{"formula": "GeSSe", "sg": "I2_12_12_1, no. 24", "xc": "r2SCAN+rVV10", "atomic volume [Å3/atom]": 25.2}
{"formula": "Ga7AlO12", "sg": "R-3", "case": "(12-32) surface", "xc": "r2SCAN+rVV10", "surface energy σ [J m⁻²]": 1.80}
{"formula": "CsGe12La5Ni12", "sg": "P2/c, no. 13", "xc": "r2SCAN", "formation energy from the elements [eV atom⁻¹]": -0.61}
{"formula": "Ca2GaO6Sb", "sg": "P2_1/c, no. 14", "xc": "r2SCAN+rVV10", "G-modulus [GPa]": 92, "E-modulus [GPa]": 236}
{"formula": "Cs6Pb5InBr18", "sg": "P-1", "case": "(-212) surface", "xc": "r2SCAN", "surface energy σ [J m⁻²]": 0.16}
{"formula": "NiOReTi3V", "sg": "I4_1md, no. 109", "xc": "r2SCAN", "bulk modulus B0 [GPa]": 207}
{"formula": "CaMgSSe", "sg": "R3m, no. 160", "xc": "r2SCAN+rVV10", "magnetic moment [μB/atom]": 0.00}
{"formula": "NASICON-type NaO12P3Sn2", "sg": "R-3, no. 148", "case": "(10-14) slab", "xc": "r2SCAN", "surface energy σ [J m⁻²]": 1.02}